Simulation summary

## orthorhombic Ti3Nb2B6(1 3 1) slab [No. 65]
r²SCAN results
E_surf: 3.08 J m-2

## LaY3S6 [P21/m], (30-1) surface
r²SCAN results
E_surf: 0.61 J m-2

## triclinic La17MnSn6O36(0 1 0) slab [No. 1]
r²SCAN results
remark: perhaps lowered by a distortion
E_surf: 0.72 J m-2

## CaFe2I8 [C2/m], (010) surface
r²SCAN results
E_surf: 0.03 J m-2

## triclinic NaAg15Ga16Se24S8(1 1 2) slab [No. 1]
r²SCAN results
E_surf: 0.50 J m-2

## orthorhombic HfMoNi6(2 0 1) slab [No. 25], no spin
r²SCAN results
E_surf: 2.48 J m-2

## rhombohedral MgGeO3(11-20) slab [No. 161]
r²SCAN results
E_surf: 1.52 J m-2

## monoclinic BiNiO(AsO4) [No. 14], (1 1 1) face
r2SCAN+U results
E_surf: 0.69 J m-2

## SrCu2Ge2 [I4/mmm], (104) surface
r²SCAN results
E_surf: 0.95 J m-2

## AcAu4Zn6 [P-6m2], (11-22) surface
r²SCAN results
E_surf: 1.05 J m-2

## Sc2MnFe3 [R-3m], (12-32) surface
r²SCAN results
E_surf: 2.00 J m-2

## cubic Y16Rh15Cd(1 1 0) slab [No. 225]
r²SCAN results
E_surf: 1.31 J m-2

## orthorhombic YCu2Sb2(0 1 0) slab [No. 63]
r²SCAN results
E_surf: 0.96 J m-2

## tetragonal CaCoAsH(1 0 3) slab [No. 129]
r²SCAN results
E_surf: 0.98 J m-2

## Sc2Ir5AlB2 [P4/mbm], (310) surface
r²SCAN results
E_surf: 2.71 J m-2

## Ca2HfO4 [Pbca], (010) surface
r²SCAN results
E_surf: 1.22 J m-2